Computed values

Ba2MgReN4 in P2_1/m, monoclinic was studied in r2SCAN, where its r.m.s. amplitude of vibration of barium parallel to the a axis at 298 K equals 0.087 Å, its RMS atomic displacement (Ba, b axis, 298 K) equals 0.096 Å, its rms vibrational amplitude of barium in the c direction at 298 K equals 0.074 Å, its r.m.s. amplitude of vibration of magnesium parallel to the a axis at 298 K equals 0.077 Å, its RMS atomic displacement (Mg, b axis, 298 K) equals 0.073 Å and its rms vibrational amplitude of magnesium in the c direction at 298 K equals 0.087 Å. BeZnSn2As4 in I-4, tetragonal (at a temperature of 300 K) was studied in r2SCAN, where its phonon frequency at 50% of cumulative κ_lat (grain size 100 nm) equals 62 cm-1 and its phonon frequency at 90% of cumulative κ_lat (grain size 100 nm) equals 130 cm-1. Within r2SCAN, SrSeO3 in P2_1/c, monoclinic is found to have a hole Fröhlich parameter αh of 10.2 and an effective longitudinal optical phonon frequency of 44 meV. PdGeSeS2 in C2/m, monoclinic was studied in r2SCAN with spin–orbit coupling (remark: The undoped crystal's own electrons and holes change the coefficient by 10 μV/K or more up to 10¹⁸ per cm³ at 900 K, and the second set's often at heavier doping and lower temperature too. Those values hang on the gap, and on giving electrons and holes the same relaxation time. r2SCAN usually makes a gap too narrow. HSE06 gives these bands a gap of 2.03 eV), where its intrinsic conductivity normalised by the relaxation time τ at 600 K equals 3.6e-05 ×10¹⁸ per Ω m s and its intrinsic conductivity normalised by the relaxation time τ at 900 K equals 0.0040 ×10¹⁸ per Ω m s. Within r2SCAN, NiCu3 in Cmmm is found to have a resistivity temperature coefficient α at room temperature of 0.38 % per K, a resistivity ρ at T = 77 K of 0.35 μΩ-cm, a 8 nm wire resistivity at room temperature along the best of three axes of 13 μΩ-cm, an electronic mean free path λ at room temperature weighted by contribution to the current of 31 nm, a Drude momentum relaxation time at room temperature of 48 fs and a κel at room temperature from the Wiedemann–Franz relation of 260 W m-1 K-1. Within r2SCAN+rVV10, Rb2S in Pnma (at 300 K) is found to have a phonon frequency at 50% of cumulative κ_lat (grain size 100 nm) of 36 cm-1 and a phonon frequency at 90% of cumulative κ_lat (grain size 100 nm) of 97 cm-1. α-LiGaO2 in R-3m was studied in r2SCAN, where its max. phonon frequency equals 681 cm-1, its highest LO phonon frequency at Γ equals 681 cm-1, its average phonon frequency equals 371 cm-1, its Debye temperature from the mean lattice vibrational frequency equals 711 K, its max. phononic bandgap width equals 0 cm-1 and its zero-point energy (ZPE) equals 68.9 meV per atom. Conduction electrons in Ba2BiAlO6 in Fm-3m, cubic was studied in HSE06 with spin–orbit coupling, where its Seebeck coefficient S at room temperature and doping concentration 1e+18 cm⁻³ equals -279 uV/K, its Seebeck coefficient S at room temperature and doping concentration 1e+19 cm⁻³ equals -111 uV/K and its Seebeck coefficient S at room temperature and doping concentration 1e+20 cm⁻³ equals -30 uV/K. Within r2SCAN, Cu7Ag in Fm-3m, cubic is found to have a Tc assuming an effective Coulomb repulsion μ* of 0.10 of 0.00 K and a Tc assuming an effective Coulomb repulsion μ* of 0.16 of 0.00 K. Sr4N2S in Cmcm (at 300 K) was studied in r2SCAN, where its median heat-carrier MFP equals 9.6 nm, its median speed of heat-carrying phonons equals 2.3 km/s and its median lifetime of the phonons responsible for heat conduction equals 4.2 ps. TlVO2(SO4)·3H2O in P2_1, monoclinic was studied in r2SCAN (remark: signs depend on the cell's orientation), where its piezoelectric coefficient e14 equals 0.03 C/m2, its piezoelectric coefficient e16 equals -0.15 C/m2, its piezoelectric coefficient e21 equals -0.09 C/m2, its piezoelectric coefficient e22 equals -0.26 C/m2, its piezoelectric coefficient e23 equals -0.17 C/m2 and its piezoelectric coefficient e25 equals 0.11 C/m2. Eu4OCl6 in P6_3mc, hexagonal was studied in r2SCAN+rVV10, where its mean phonon frequency ⟨ω⟩ for Eu atoms equals 90 cm-1, its mean phonon frequency ⟨ω⟩ for O atoms equals 365 cm-1 and its mean phonon frequency ⟨ω⟩ for Cl atoms equals 156 cm-1. Conduction electrons in Re2SbO6 in C2/c, monoclinic was studied in HSE06 with spin–orbit coupling, where its Seebeck coefficient S at T = 600 K and doping concentration 1e+18 cm⁻³ equals -7 uV/K, its Seebeck coefficient S at T = 600 K and doping concentration 1e+19 cm⁻³ equals -7 uV/K, its Seebeck coefficient S at T = 600 K and doping concentration 1e+20 cm⁻³ equals -6 uV/K and its Seebeck coefficient S at T = 600 K and doping concentration 1e+21 cm⁻³ equals -2 uV/K. Within r2SCAN with spin–orbit coupling, holes in MgHfPd2Bi2 in I-42d (remark: The undoped crystal's own electrons and holes change the coefficient by 10 μV/K or more up to 10¹⁹ per cm³ at 300 K, up to 10²⁰ at 600 K and up to 10²⁰ at 900 K, and the second set's often at heavier doping and lower temperature too. Those values hang on the overlap, and on giving electrons and holes the same relaxation time. HSE06 gives these bands no gap) is found to have a Seebeck coefficient S at T = 900 K and doping concentration 1e+18 cm⁻³ of 22 uV/K, a Seebeck coefficient S at T = 900 K and doping concentration 1e+19 cm⁻³ of 29 uV/K, a Seebeck coefficient S at T = 900 K and doping concentration 1e+20 cm⁻³ of 88 uV/K and a Seebeck coefficient S at T = 900 K and doping concentration 1e+21 cm⁻³ of 95 uV/K. Within r2SCAN+U, K2NiF4-type Sr2CrO4 (remark: without LO-TO splitting) is found to have a highest-frequency Γ mode without LO–TO splitting of 555 cm-1. Within HSE06, holes in TbIrSi3 in I4mm is found to have a max. power factor/τ (T = 300 K) of 0.29 ×10¹⁰ W/(m K² s), a max. power factor/τ (T = 600 K) of 0.87 ×10¹⁰ W/(m K² s) and a max. power factor/τ (T = 900 K) of 1.2 ×10¹⁰ W/(m K² s).